First-principles data

GFN1-xTB (tight binding) predicts that RhPd$_8$ intermetallic (space group I4/mmm) has a Hill shear modulus of 11.50 GPa, an aggregate Young's modulus Y (VRH) of 33.63 GPa, a C$_{11}$ of 167.6 GPa, a C$_{12}$ of 134.9 GPa, a C$_{13}$ of 145.7 GPa and a C$_{33}$ of 158.2 GPa.